{"compound": "InGaWO6", "space_group": "P-31c", "method": "DFT-PBEsol", "remark": "doubtful", "hole mass (harmonic mean over directions) [m_e]": 2.048}
{"compound": "HfCrRuAl", "space_group": "F-43m", "method": "DFT (r2SCAN)", "remark": "doubtful: the gap is so narrow that the bands may be inverted", "hole mass (harmonic mean over directions) [m_e]": 0.134}
{"compound": "Cd2Pb2S2SeTe", "space_group": "Amm2", "system": "on the lattice of Cd2Hg2S2SeTe", "method": "mBJ", "hole mass (harmonic mean over directions) [m_e]": 0.485}
{"compound": "C4H3P3", "space_group": "Pc", "method": "r²SCAN+D3(BJ)", "hole mass (harmonic mean over directions) [m_e]": 1.956}